DFT results

The reaction O-[C6H15Si]* + MoCl5 → O-MoCl4* + [C6H15Si]Cl at a full inhibitor layer of butyl(dimethylamino)dimethylsilane (bound by SiMe2(nBu)(NMe2) + H* → SiC6H15* + C2H7N; 2.7 per nm²), less one molecule per cell, on amorphous Al2O3 with 7.2 OH per nm² (1.11 nm² cell, gas at 10 Pa) was studied in transition-state theory on optB88-vdW//r²SCAN+rVV10 (remark: not checked against measurements; from a constrained structure, not a true saddle; one patch of a glass that a learned potential made; the reference layer relaxed to a lower form; the slab has a lower form; the true top may be higher; with estimated vibrations), where its log10(k/s⁻¹) from the adsorbed state at 400 °C equals -2.2.

Within transition-state theory on optB88-vdW//r²SCAN+rVV10, the reaction [C2H5O]* + HfCl4 → Cl* + [C2H5O]HfCl3 at a full inhibitor layer of ethanol (bound by EtOH → C2H5O* + ½ H2; 4.7 per nm²) on clean (111) facet of Cu (surface cell area 1.48 nm², p = 10 Pa) (remark: not checked against measurements; a lower path may exist; from a constrained structure, not a true saddle; the top may be a constrained point on the way into the layer; with estimated vibrations) is found to have a log10(k/s⁻¹) from the adsorbed state at 250 °C of 10.1.

Within transition-state theory on rev-vdW-DF2//r²SCAN+rVV10, the reaction [C5HF6O2]* + HfCp(NMe2)3 → NMe2* + [C5HF6O2]Hf(C5H5)(NMe2)2 (HfCp(NMe2)3 = (cyclopentadienyl)tris(dimethylamido)hafnium) at a full inhibitor layer of hexafluoroacetylacetone (enol) (bound by Hhfac + NH2* → C5HO2F6* + NH3; 1.7 per nm²), less one molecule per cell, on amorphous Si3N4 with 4.3×10¹⁴ cm⁻² NH2 and 4.3×10¹⁴ cm⁻² NH (surface cell area 1.16 nm², p = 10 Pa) (remark: not checked against measurements; a higher saddle may lie on the way; from a constrained structure, not a true saddle; its edge-sharing tetrahedra may be unusually reactive; one patch of a glass that a learned potential made; other bonds change too; the slab has a lower form; with estimated vibrations) is found to have a log10(k/s⁻¹) from the adsorbed state at 250 °C of -11.3.

The reaction Mo(PhEt)(PhEt·H)* + H2 → Mo(PhEt·H)(H2)* + PhEt (with the co-reactant's H-H bond parted) on amorphous SiO2 with 4.1 OH per nm², carrying the product of O-H* + Mo(PhEt)2 → O-Mo(PhEt)(PhEt·H)* (surface cell area 1.45 nm², p = 10 Pa) was studied in transition-state theory on HSE06-D3(BJ)//r²SCAN+rVV10 (remark: not checked against measurements; a lower path may exist; one patch of a glass that a learned potential made; the precursor's own reaction is doubtful; the slab has a lower form; with estimated vibrations), where its log10(k/s⁻¹) from the adsorbed state at 250 °C equals 0.2.

Within transition-state theory on rev-vdW-DF2//r²SCAN+rVV10, the reaction O-H* + HfCl4 → O-HfCl3* + HCl at a full inhibitor layer of HCOOH (bound by HCOOH + OH* → CHO2* + H2O; 6.7 per nm²), less one molecule per cell, on a-HfO2 with a surface OH coverage of 6.7 per nm² (surface cell area 1.19 nm², p = 10 Pa) (remark: not checked against measurements; from a constrained structure, not a true saddle; one patch of a glass that a learned potential made; with estimated vibrations) is found to have a log10(k/s⁻¹) from the adsorbed state at 250 °C of -9.5.

The reaction N-H* + HfCp(OMe)3 → N-Hf(OMe)3* + CpH (HfCp(OMe)3 = (cyclopentadienyl)trimethoxohafnium) on AlN(0001), with NH2 on three in four of the top Al atoms and NH3 on the rest (1.00 nm² cell, gas at 10 Pa) was studied in transition-state theory on rev-vdW-DF2//r²SCAN+rVV10 (remark: this method missed its lab check on sticking probabilities; a lower path may exist; the polar slab has an unscreened field; with estimated vibrations), where its log10(k/s⁻¹) from the adsorbed state at 250 °C equals -5.5.

Within transition-state theory on optB88-vdW//r²SCAN+rVV10, the reaction O-H* + HfCl4 → O-HfCl3* + HCl at a full inhibitor layer of acetylacetone (enol) (bound by Hacac + OH* → C5H7O2* + H2O; 2.8 per nm²), less one molecule per cell, on Cu2O(100) with 5.6 bridging OH per nm² (a model of copper's native oxide) (1.43 nm² cell, gas at 10 Pa) (remark: not checked against measurements; with estimated vibrations) is found to have a log10(k/s⁻¹) from the adsorbed state at 250 °C of 2.4 and a log10 of the reverse rate constant in s⁻¹ at 250 °C of 11.2.

Within transition-state theory on HSE06-D3(BJ)//r²SCAN+rVV10, the reaction Si-H* + Ru(PhEt)(Et-chd) → Si-Ru(PhEt)(Et-chd·H)* (Ru(PhEt)(Et-chd) = (1-ethyl-1,4-cyclohexadiene)(ethylbenzene)ruthenium) on H/Si(100)-(2×1) at one H per dimer atom (surface cell area 1.18 nm², p = 10 Pa) (remark: r2SCAN+rVV10 missed its lab check on sticking probabilities; a lower path may exist; crowded by its periodic images; with estimated vibrations) is found to have a log10(k/s⁻¹) from the adsorbed state at 250 °C of -2.2.